First-principles data

We ran scalar-relativistic r2SCAN on the isolated neutral Sr–Sb diatomic system (putative electronic ground state) and found that its gap from the lowest to the next electron configuration found with the atoms 0.7 Å apart is 0.11 eV, its gap from the lowest to the next electron configuration found with the atoms 0.8 Å apart is 0.72 eV, its gap from the lowest to the next electron configuration found with the atoms 1.2 Å apart is 0.61 eV, its gap from the lowest to the next electron configuration found with the atoms 1.3 Å apart is 0.04 eV, its gap from the lowest to the next electron configuration found with the atoms 1.4 Å apart is 0.47 eV and its gap from the lowest to the next electron configuration found with the atoms 1.5 Å apart is 0.90 eV.
We ran ωB97M-V//ωB97X-D3(BJ) on the gas-phase dissociation Bi(OH)⁺ → Bi⁺ + OH (remark: not checked against measurements; an atom's spin-orbit lowering may be too small) and found that its dissociation energy D_0 is 2.20 eV.
When the gas-phase ion-pair dissociation e⁻ + MnO₂ → MnO⁺ + O⁻ + e⁻ is calculated with r2SCAN-D4//ωB97X-D3(BJ) (remark: not checked against measurements), the thermochemical onset at 0 K is 12.15 eV.
We ran ωB97M-V//ωB97X-D3(BJ) on dissociative electron capture by gaseous HNO₃ to give NO₃ + H⁻ (parent molecule: nitric acid) (remark: not checked against measurements) and found that its thermochemical onset at 0 K is 3.67 eV.
When an Al atom (in C2H6Al; bonded to 2 C, and to F of the surface) of reacted AlMe3 (split into C2H6AlF (with F from the slab, with no bond to the surface) and CH3 (on Si)) on β-Si3N4(0001) with 6.0 F and 6.0 NH per nm² (coverage 0.67 × 10¹⁴ cm⁻²) is calculated with PBEsol ΔSCF on r2SCAN+rVV10 geometries (remark: its lab check passed, but had no case like this; its calibration, in a metal, may not carry over; other products may be lower), the Al 2p3/2 XPS binding energy referred to the vacuum level of the surface before adsorption and calibrated to a single measured peak is 79.62 eV.
When Pca2₁ HfO₂ with 12.5% Nd on cation sites, compensated by vacancies on 3.12% of O sites (mechanically free, single Hf₂₈Nd₄O₆₂ SQS, monodomain, long axis as 1, polarization as 3, sign of P taken from the fluorite reference) is calculated with HSE06 hybrid DFT (remark: not checked against measurements; the polar phase is strongly distorted), the stiffness coefficient C44 is 76 GPa, the stiffness coefficient C55 is 59 GPa and the stiffness coefficient C66 is 83 GPa.
When an O atom (bonded to 2 In, 1 Ga and 1 Zn; 3.29 Å from the defect) at an O vacancy (charge 0; the missing O was bonded to 2 In, 1 Ga and 1 Zn; nearest metals Ga at 1.7 Å, Zn at 1.7 Å, In at 2.5 Å, In at 3.0 Å and Ga at 3.5 Å) in amorphous mixed oxide of indium, gallium and zinc in the atomic proportions 5:1:3 is calculated with LAK on r2SCAN geometries (remark: such values missed their lab check; a learned potential made the glass), the ¹⁷O NMR quadrupolar coupling parameter C_Q is -2.90 MHz.
We ran optB88-vdW//r2SCAN+rVV10 on Mo(CO)6 adsorbed on a full inhibitor layer of butyltrihydroxysilane (bound by Si(nBu)(OH)3 + OH* → SiC4H11O3* + H2O; 3.6 per nm²), less one molecule per cell, on amorphous Al2O3 with 7.2 OH per nm² (1.11 nm² cell) (remark: not checked against measurements; one patch of a glass that a learned potential made; the reference layer relaxed to a lower form; the slab has a lower form) and found that its energy of molecular adsorption, with negative values meaning bound is -0.93 eV.